Simulation summary

Crystal; Symmetry; Functional; K0 [GPa]; lab value
Ra4TeSeF4; Cmmm; SOGGA; 42; -
barium strontium aluminum oxide BaSrAl4O8; P-31m; MACE-MPA-0 (machine-learned potential); 94; -
aluminum hydride; R-3c; DFT-r2SCAN; 38; bulk modulus = 40 GPa
W4Se5STe2; Cm; rVV10; 48; -